Crystal  Space group  Case  Functional  Remark  Result
(100) PdAg3 surface  Pnnm, no. 58  10.0 Å thick  EAM (force field)  -  specific surface energy 1.08 J/m²
SiGe  Iba2, no. 45  -  rev-vdW-DF2  doubtful: it includes the strain energy of another functional's geometry  ΔHf 0.18 eV per atom